Computed values

[RS-DDH] Cs2ZnP2Se6 (space group P-1), I substituting for Se (site 1 of 6), 1 in 24 (remark: doubtful): calculated widest gap near the Fermi level = 1.295 eV, calculated gap between filled and empty levels = 1.295 eV
[DFT (r2SCAN)] CsRbTl2I4 (space group P2/m), Hg substituting for Tl (site 1 of 2), 1 in 8: substitution energy = 1.85 eV
[hybrid DFT (HSE06)] TiNi₂Al₅, (100) thin film, slab thickness of about 8 Å, indexed in the ordered cell, Al atoms nearest the surface replaced with Ru: density of states within about 0.2 eV of the Fermi level = 0.506 states/eV per atom
[DFT (LDA)] BaPdIn(010) surface (space group #12), thickness t = 4.7 Å (remark: doubtful: it includes the strain energy of another functional's geometry): surface energy = 0.97 J/m²
[HISS] Ta₃Mo₂Fe(101) surface (space group #123), thickness t = 9.0 Å: calculated band gap = 0.00 eV
[PBEsol+DMFT] TaNbCN (space group #156), oxygen dopant on a nitrogen site (O_N) (site 3 of 3), substitution level 1/12: largest lasting moment of a d shell in the paramagnet = 0.102 μB, largest instantaneous moment of a d shell = 1.631 μB
[DFT (PBEsol)] BaGa₄O₇ (space group #176): mean electron effective mass = 0.30 electron masses
[DFT (r2SCAN)] Ca₂RuH₆ (space group #225): lattice constant a = 7.185 Å [observed: a = 7.24 Å (fluorite-type metal lattice, X-ray powder diffraction)]
[optB88-vdW] Li₂O(001) surface (space group #136), thickness t = 9.2 Å: calculated band gap = 3.14 eV [observed: bulk Li2O (Fm-3m): band gap 8.0 eV (single crystal)]
[BEEF-vdW] SrZnO2 (space group Pnma), (100) surface, 5.8 Å film: ionization potential = 5.33 eV
[DFT (PBEsol)] Pt9CuIn2 (space group P4/mmm), neutral C interstitial, 24-atom cell, from the pure elements: formation energy = 1.34 eV
[hybrid DFT (HSE06)] ScHf₅Si₄ (space group #83), neutral hafnium vacancy (V_Hf) (6-fold site), periodic cell with 40 atoms: density of states within about 0.4 eV of the Fermi level = 0.534 states/eV per atom
[DFT (LDA)] Ag7Al (space group P-1), neutral B interstitial, 24-atom cell, Ag-rich (remark: doubtful: it includes the strain energy of another functional's geometry): formation energy = 1.67 eV
[r2SCAN+rVV10] SrCuCo₂F₈(100) surface (space group #65), thickness t = 10.2 Å: electron affinity = 5.76 eV
[TASK] InAlSe₃ (space group #160), nanosheet, number of layers: 1: mean electron effective mass = 0.49 electron masses
[DFT (PBEsol)] RhCo₂Ni₂Al₅(101) surface (space group #123), thickness t = 11.2 Å: density of states within about 0.2 eV of the Fermi level = 0.562 states/eV per atom, spin polarisation near the Fermi level = -10.09 %, largest spin moment on one atom = 1.194 μB